Computed values

[r2SCAN+rVV10//rev-vdW-DF2] reaction Ir(EtCp)(chd)* → Ir(cyclo[C(CHCH3)CHCHCHCH])(chd)* + H* on Ir(211), chd: 1,3-cyclohexadiene (remark: this method puts whole depositions too far uphill): reaction energy with each species adsorbed separately = -1.29 eV
[optB88-vdW//rev-vdW-DF2] the reaction MoHCp(CO)3* + O* → MoH(CO)3* + cyclo[CH(O)CHCHCHCH]* on Mo(110) (remark: this method puts whole depositions too far uphill): reaction energy with each species adsorbed separately = 1.57 eV
[optB88-vdW//rev-vdW-DF2] the reaction cyclo[C(C(C)(CH2))CCC(CH3)(O)CHCH]* → cyclo[C(C(C)(CH))CCC(CH3)(O)CHCH]* + H* on Ru(10-11) (remark: not checked against measurements): reaction energy with each species adsorbed separately = 0.18 eV
[ωB97M-V//r2SCAN+rVV10] methylated amorphous SiO2 with 2.8 × 10¹⁴ Si-CH3/cm² and 1.4 × 10¹⁴ OH/cm² (SiOCH model), reaction [C2H3O2]* + Ru(EtCp)(dmpd) → dmpd* + [C2H3O2]Ru(EtCp) (Ru(EtCp)(dmpd) = (2,4-dimethylpentadienyl)(ethylcyclopentadienyl)ruthenium) at a full inhibitor layer of acetic acid (bound by AcOH + OH* → C2H3O2* + H2O; 0.7 per nm²), A = 1.45 nm² per cell (remark: not checked against measurements; one patch of a glass that a learned potential made; the slab may have a lower form): ΔE, separated reactants → adsorbed products = 0.65 eV, reaction energy from the separated reactants to the separated products = 1.98 eV
[optB88-vdW//r2SCAN+rVV10] amorphous Si3N4 with 4.3 NH2 and 4.3 NH per nm², reaction N-H* + MoO2Cl2 → N-MoO2Cl* + HCl at a full inhibitor layer of pinacolborane (bound by HBpin + H* → BC6H12O2* + H2; 1.7 per nm²), 1.16 nm² cell (remark: not checked against measurements; its edge-sharing tetrahedra may be unusually reactive; one patch of a glass that a learned potential made; the slab has a lower form): reaction energy from the separated reactants to the separated products = 0.10 eV
[rev-vdW-DF2] elementary step CH3N(CH2)CH3* + * → CH3N(CH)CH3* + H* on Al3Ti(110) with Al termination (remark: not checked against measurements): reaction energy with each species adsorbed separately = 0.63 eV
[optB88-vdW//rev-vdW-DF2] surface reaction CH3CH(ads) + O(ads) → CH2CH(ads) + OH(ads) on W(110) (remark: not checked against measurements): reaction energy with each species adsorbed separately = 0.52 eV
[r2SCAN+rVV10//rev-vdW-DF2] surface dissociation step CCCHCC* + * → CCCCC* + H* on Al/Co-terminated CoAl(110) (remark: not checked against measurements; the slab's lower magnetic state isn't used): reaction energy with each species adsorbed separately = 0.72 eV
[HSE06-D3(BJ)//r2SCAN+rVV10] chlorinated α-Al2O3(0001), with 5.1 terminal Cl and 5.1 bridging OH per nm², etch step *AlCl + *OH + HCl(g) → *AlCl-Cl + H2O(g) (HCl turning OH into H2O), surface area of 1.37 nm² per cell (remark: not checked against measurements; the product is barely a minimum): reaction energy with products still adsorbed, relative to the separated reactants = 1.19 eV
[RPBE//r2SCAN+rVV10] otherwise clean Si(001)-2x1 strained in plane by +3.0%, reaction SiH2* → SiH* + H* (decomposition of an adsorbed fragment; the group's H moves to a surface Si atom that is two bonds from its site) bridging the two atoms of one dimer (Si and Si), A = 2.51 nm² per surface cell (remark: not checked against measurements; a bare dimer is flat rather than buckled in some state; on this stretched face a flat dimer may be lower; the path was followed in a higher electronic state): reaction energy = 0.29 eV
[RPBE//rev-vdW-DF2] CH2CH* → CH2* + CH* on Co(0001) (remark: not checked against measurements): reaction energy with each species adsorbed separately = 0.23 eV
[r2SCAN+rVV10//rev-vdW-DF2] the reaction CH2CHCHC* → CHCHCHC* + H* on Rh(111) (remark: not checked against measurements; the slab's lower magnetic state isn't used): reaction energy with each species adsorbed separately = -0.11 eV
[RPBE//rev-vdW-DF2] surface dissociation step AlCl2I* + * → AlClI* + Cl* on Al/Sc-terminated Al3Sc(111) (remark: this method puts whole depositions too far uphill): reaction energy with each species adsorbed separately = 0.00 eV
[rev-vdW-DF2 on r2SCAN+rVV10 geometries] amorphous organosilicate dielectric (SiCOH) containing one -CH3 group per silicon atom (simulated as Si22C22O33H66), reaction Si-O + H2O → Si-OH + H-O of one molecule with one Si-O bond, scission of a representative 1.62 Å bond, with 3 O and 1 C around the attacked silicon and 2 Si subtending 168° at the leaving oxygen (remark: the same calculation in r2SCAN+rVV10 missed its lab check on reaction energies; the glass is a bond-switching model): reaction energy ΔE referenced to the isolated molecule and the bare glass, negative if favorable = -0.05 eV
[RPBE//rev-vdW-DF2] the reaction Cu(CH3N(CH3)CH2C(CH3)O)* → Cu* + CH3N(CH3)CH2C(CH3)O* on Al-terminated θ-CuAl2(001) (remark: this method puts whole depositions too far uphill; the surface itself rearranges): reaction energy with each species adsorbed separately = -0.22 eV
[RPBE//rev-vdW-DF2] dissociation of adsorbed CH3NCH into adsorbed CH2NCH and adsorbed H on the Ru/Si-terminated (110) surface of CsCl-type RuSi (remark: not checked against measurements): reaction energy with each species adsorbed separately = 0.88 eV
[ωB97M-V//r2SCAN+rVV10] GaN(0001), with three Cl for every four top Ga atoms, etch step *GaCl + *N + HF(g) + H2O(g) → *GaCl-F + *N-H + H2O(g) (HF splitting its H-F bond over GaCl and N, with H2O as the proton's relay), at a site where one N atom starts bonded to Ga at 1.93, Ga at 1.94, Ga at 1.95, Ga at 1.98 Å, 1.05 nm² cell (remark: not checked against measurements; other bonds change too; the polar slab has an unscreened field; the product isn't quite the equation's): reaction energy from the separated reactants to the separated products = 0.64 eV, reaction energy with products still adsorbed, relative to the separated reactants = -0.31 eV, desorption energy of the gaseous reaction product = 0.95 eV
[r2SCAN+rVV10] a-HfO2 with an OH site density of 6.7 sites/nm², reaction [C4H4N]* + HfCp(NMe2)3 → NMe2* + [C4H4N]Hf(C5H5)(NMe2)2 (HfCp(NMe2)3 = (cyclopentadienyl)tris(dimethylamido)hafnium) at a full inhibitor layer of pyrrole (bound by pyrrole + OH* → C4H4N* + H2O; 3.3 per nm²), less one molecule per cell,, A = 1.19 nm² per cell (remark: not checked against measurements; one patch of a glass that a learned potential made): ΔE, separated reactants → adsorbed products = -1.20 eV, reaction energy from the separated reactants to the separated products = -0.05 eV
[r2SCAN+rVV10//rev-vdW-DF2] the reaction CH3NC(CH3)NCH* → CH3NC(CH3)NC* + H* on Al/Ni-terminated NiAl(110) (remark: not checked against measurements): reaction energy with each species adsorbed separately = 0.25 eV
[optB88-vdW//rev-vdW-DF2] surface step Al(CH3)2Cl* + RuF5* → Al(CH3)2ClF* + RuF4* on the aluminum-terminated (100) face of RuAl (remark: this method puts whole depositions too far uphill): reaction energy with each species adsorbed separately = -2.19 eV
[r2SCAN on r2SCAN+rVV10 geometries] amorphous GeS2, reaction S-S + HF → S-F + H-S of one molecule with one S-S bond, at one 2.06 Å bond picked for a low transition state, with the attacked S bonded to 2 S, and the leaving S to 1 S and 1 Ge at an angle of 96° to the bond (remark: the same calculation in r2SCAN+rVV10 missed its lab check on reaction energies; a learned potential made the glass): reaction energy ΔE referenced to the isolated molecule and the bare glass, negative if favorable = 1.35 eV
[rev-vdW-DF2] elementary step SiH2* + * → SiH* + H* on NiSi2(111) with Si termination (remark: not checked against measurements): reaction energy with each species adsorbed separately = -0.10 eV
[rev-vdW-DF2//r2SCAN+rVV10] hydrogen-passivated germanium (110) surface, reaction H* + H* → H2(g) (recombinative desorption) at two bonded surface atoms (Ge-H and Sn-H), A = 1.36 nm² per surface cell (remark: not checked against measurements; the surface rearranged as it relaxed): energy change of reaction, final state = separated products = 0.52 eV, E_rxn, adsorbed final state, no desorption = 0.47 eV, energy cost of desorbing the gaseous product from the surface = 0.05 eV
[rev-vdW-DF2] reaction Ni(CH2CHCH2)(Cp)* → Ni(CH2CHCH2)* + (Cp)* on Ni/Si-terminated NiSi(010) (axes b < a < c) (remark: this method puts whole depositions too far uphill): reaction energy with each species adsorbed separately = -2.29 eV